DFT results

Task: estimate the DFT-r2SCAN result for rocksalt LaO in Fm-3m.
Answer: reflectance (λ = 450 nm) 29 %, reflectance (λ = 550 nm) 75 %, reflectance (λ = 633 nm) 76 % and reflectance (λ = 650 nm) 77 %